Calculated properties

r2SCAN+U+rVV10 gives Ni(NH3)2C2O4 (space group C2/c) a band-gap shift per unit pressure of -123 meV/GPa, a calculated band gap volume deformation potential of 3.33 eV, a calculated direct band gap deformation potential ∂E_g,dir/∂ln V of 3.11 eV, a logarithmic volume derivative of the magnetic moment of 0.00 and a bulk modulus of 27.0 GPa.
r2SCAN meta-GGA gives SmCuPb (space group P63mc) a shear elastic modulus of 48.4 GPa, an E-modulus of 119 GPa, a transverse contraction ratio of 0.23, a ρ_calc of 10 g/cm3, a bulk modulus of 74.0 GPa and an A_U of 0.20.
r2SCAN meta-GGA gives La3Pd7Cu2 (space group R-3m) a per-atom electron population of the occupied La(5d) states of 2.1, a lanthanum 5d band centre (filled states only, Fermi level at zero) of -2.88 eV, a per-atom electron population of the occupied La(4f) states of 0.2, a lanthanum 4f band centre (filled states only, Fermi level at zero) of -2.43 eV, a per-atom electron population of the occupied Pd(4d) states of 9.3 and a palladium 4d band centre (filled states only, Fermi level at zero) of -3.17 eV.
r2SCAN meta-GGA gives RuAgZn2 (space group P4/mmm) a plasma frequency of 4.61 eV, a v_F,rms of 5.64 ×10⁵ m/s, a λ × ρ_0 of 13.9 ×10⁻¹⁶ Ω m², an ω_p,min of 3.84 eV, a Drude plasma energy (maximum over directions) of 4.94 eV and a ρλ product along the best axis of 12.0 ×10⁻¹⁶ Ω m².
r2SCAN meta-GGA gives SrMgAl2Sn (space group Imm2) a DOS at E_F of 0.29 per eV per atom.
r2SCAN meta-GGA gives CaMgAgAu (space group F-43m) an absorption cross section per particle volume (C_abs/V) for a small sphere immersed in water, 400 to 700 nm of 37 μm²/μm³ and an absorption cross section per particle volume (C_abs/V) for a small sphere immersed in water, 700 to 1350 nm of 1.8 μm²/μm³.
r2SCAN meta-GGA gives Sr2RhAgC (space group P4/mmm) a calculated E_g of 0.0 eV.
r2SCAN meta-GGA gives Hf4Co3Ru (space group I4/mmm) a colour parameter L* of 73, an a* value of -1, a colour coordinate b* of -4 and a chroma C* of 5.
r2SCAN meta-GGA predicts that FeGa4 (space group Im-3m) has an elastic tensor component C11 of 160 GPa, an elastic tensor component C12 of 54.1 GPa and an elastic tensor component C44 of 56.9 GPa.
r2SCAN+rVV10 gives Ba2(C2HO4)2(C2O4)·2H2O (space group P21/c) an elastic tensor component C11 of 69.2 GPa, an elastic tensor component C12 of 20.7 GPa, an elastic tensor component C13 of 14.5 GPa, an elastic tensor component C22 of 64.6 GPa, an elastic tensor component C23 of 22.9 GPa and an elastic tensor component C33 of 47.5 GPa.
r2SCAN meta-GGA gives chromium disulfide (CrS2) (space group Fd-3m) a first-neighbor distance r(Cr–S) of 2.36 Å.
r2SCAN+U predicts that manganese(II) tungstate (MnWO4) (space group Cmcm) has a first-neighbor distance r(W–O) of 1.76 Å and a first-neighbor distance r(Mn–O) of 2.11 Å.